Al₃Cu₂Ir in Fmm2, #42 | r2SCAN meta-GGA | formation energy from the elements: -0.30 eV per atom